Compound, Space group, Functional, Remark, E_f [eV per atom], measured
Na1 Rb1 Te1, "P4/nmm, no. 129", PBEsol, -, -1.0, -
HgPd2Cu3, P-3m1, PET-OMat-S (machine-learned potential), -, -0.1, -
C1 N1 Ta1 Ti1, "Imm2, no. 44", MACE-MPA-0 (machine-learned potential), -, -0.7, -
As2 Ga3 Sb1, "P63mc, no. 186", PBEsol, -, -0.2, -
YMn2GeSi, I4mm, PET-OMat-S (machine-learned potential), -, -0.6, -
Cl4 Co1 F2 Sn1, "P-1, no. 2", PBEsol, -, -1.2, -
Be1 Se2 Te1 Zn2, "P3m1, no. 156", PET-OMAD-S (machine-learned potential), -, -0.6, -
α-RbN3, -, PBEsol, -, -0.2, formation enthalpy -0.29 kJ/mol
V7Ir, I4/mmm, PET-OMat-S (machine-learned potential), -, -0.3, -
B2 Ga1 In2 N5, "Cm, no. 8", r2SCAN+D3(BJ), doubtful: it includes the strain energy of another functional's geometry, -0.3, -
AgCuAl4, P3m1, HSE06, doubtful: it includes the strain energy of another functional's geometry, 0.0, -
B2 Pb1 S3 Se1, "C2, no. 5", LDA, -, -0.5, -
As1 Br6 Li2 Rb1, "R-3, no. 148", GAM, doubtful: it includes the strain energy of another functional's geometry, -1.1, -
Li2TaBiO6, R3, HSE06, -, -2.0, -
As1 Be1 Na1, "P-6m2, no. 187", LDA, -, -0.4, -
SrBe2P2, P-3m1, r2SCAN, -, -0.8, -